Computed values

fluorite-type SnO₂
functional: LDA
ρ: 7.777 g/cc
mean nearest-neighbor separation: 2.186 angstrom
unit-cell edge length a: 5.049 angstrom
⟨d_NN⟩ (Sn site, 8-fold coordination): 2.186 angstrom
experiment: SnO2 (cassiterite, P42/mnm): density 6.99 g/cm³ (pure material)

beta1-PdZn
functional: PBE
remark: doubtful
ρ: 9.859 g/cc

ordered AlTe₀.₅Se₀.₂₅S₀.₂₅ in P3m1
functional: PBE+D3(BJ)
ρ: 3.705 g/cc
mean nearest-neighbor separation: 2.517 angstrom
unit-cell edge length a: 3.860 angstrom
c-axis lattice parameter: 16.47 angstrom
⟨d_NN⟩ (Al site, 4-fold coordination): 2.540 angstrom

PdPtCoMn in Pmmm
functional: PBE
ρ: 12.30 g/cc
mean nearest-neighbor separation: 2.689 angstrom
unit-cell edge length a: 3.735 angstrom
unit-cell parameter b: 3.870 angstrom
c-axis lattice parameter: 3.880 angstrom
⟨d_NN⟩ (Co site, 12-fold coordination): 2.707 angstrom